Task: estimate the PBEsol+DMFT result for TaOsRh2 in No. 123.
Answer: max. long-lived d moment (PM state) 0.045 μB, maximum equal-time d-shell moment 1.266 μB and m*/m_band 1.049

Q: What does vdW-DF-cx give for α-SnS in Pnma (-1.2% biaxial strain in the (010) plane) (remark: doubtful: it relaxed to a cell whose proportions differ from the given one's by over 8%)?
A: The E_strain is 1.485 meV atom⁻¹ and the mean biaxial stress (tension positive) is -0.841 GPa.

Q: What does optB88-vdW give for BaCaAu2Zn2 in No. 164?
A: The density of states within about 0.2 eV of the Fermi energy is 0.590 states/eV per atom.

Q: What does r2SCAN give for LiGePSe in No. 160?
A: The orientationally averaged effective hole mass (harmonic average) is 0.415 mₑ.

Task: estimate the GAM result for In3Al2P2Sb3 in No. 160 ((0001) biaxial strain, ε = -1.5%).
Answer: E_strain 4.622 meV atom⁻¹ and mean biaxial stress (tension positive) -1.611 GPa

Q: What does PBEsol give for NbAu2 in No. 191 (at a pressure of 4 GPa)?
A: The calculated E_g is 0.00 eV.

Task: estimate the LDA result for RbNaCdSe2 in No. 119.
Answer: effective mass of electrons 0.15 mₑ

Q: What does HSE06+D3(BJ) give for ScSbSe3 in No. 11 (uniaxial strain ε = -2% along [100])?
A: The calculated E_g is 1.01 eV.